Simulation summary

hybrid DFT (HSE06) run on GaP, point defect As_{Ga}, charge -1, spin 1/2, about C3v symmetry, nucleus: P with 4 Ga at 2.36 to 2.37 Å, 3.68 Å from the atom with the most spin, mean of 3 alike (remark: the isotropic part lacks core polarization) finished: ³¹P Fermi contact hyperfine constant = 24.7 MHz, ³¹P anisotropic hyperfine coupling constant b (A∥ = a + 2b) = 1.61 MHz